DFT results

| Crystal | Space group | System | Theory | Remark | Result |
|---|---|---|---|---|---|
| Ti2CuAl3 | R-3m | +0.75% biaxial strain in the (11-20) plane | PBEsol+DMFT | - | highest long-lived on-site d-electron moment in the paramagnetic (PM) phase 0.389 μB; max. instantaneous d moment 1.686 μB; quasiparticle mass enhancement 1.301 |
| PdPtH6 | R-3 | - | PBEsol+DMFT | - | highest long-lived on-site d-electron moment in the paramagnetic (PM) phase 0.024 μB; max. instantaneous d moment 0.812 μB; quasiparticle mass enhancement 1.022 |
| HfMnAuRh | F4̄3m | keeping the HfMnRuRh lattice | PBEsol+DMFT | - | highest long-lived on-site d-electron moment in the paramagnetic (PM) phase 3.708 μB; max. instantaneous d moment 3.826 μB |
| La₂YRh₃C₆ | C2 | - | PBEsol+DMFT | - | highest long-lived on-site d-electron moment in the paramagnetic (PM) phase 0.035 μB; max. instantaneous d moment 1.248 μB; quasiparticle mass enhancement 1.042 |
| TiAl2 | Cmmm | -3% biaxial strain in the (100) plane, other dimensions held | PBEsol+DMFT | - | highest long-lived on-site d-electron moment in the paramagnetic (PM) phase 0.131 μB; max. instantaneous d moment 1.651 μB; quasiparticle mass enhancement 1.149 |
| LuCoF6 | R-3 | - | PBEsol+DMFT | - | highest long-lived on-site d-electron moment in the paramagnetic (PM) phase 3.820 μB; max. instantaneous d moment 3.841 μB |
| Ba2LaRuO6 | R-3 | +2% uniaxial strain along [0001] | PBEsol+DMFT | not the ground state | highest long-lived on-site d-electron moment in the paramagnetic (PM) phase 2.384 μB; max. instantaneous d moment 2.699 μB |
| CoS | P6₃/mmc | keeping the TaS lattice | PBEsol+DMFT | - | highest long-lived on-site d-electron moment in the paramagnetic (PM) phase 1.393 μB; max. instantaneous d moment 1.875 μB; quasiparticle mass enhancement 3.522 |